rhombohedral SiGe<sub>7</sub>N<sub>16</sub> [#148] / r²SCAN / calculated band gap 3.15 eV